{"formula": "Sr3PdGa5", "sg": "P-62m, no. 189", "xc": "r²SCAN", "ΔHf [eV per atom]": -0.6}